Simulation summary

1. Y2Ag2Te [Amm2, orthorhombic]: r2SCAN-L N(E) within ~0.4 eV of EF 0.869 states/eV per atom